Compound  Case  Theory  Remark  Mole fraction (at the temperature where the vapor pressure is 1 Torr)
gaseous Be2Cl4 in the saturated vapor over solid BeCl2  chain structure, space group Ibam, 2 formula units per primitive cell  r2SCAN-D4//rev-vdW-DF2  the same calculation in rev-vdW-DF2 missed its lab check on differences between like compounds; melting and decomposition are ignored  0.43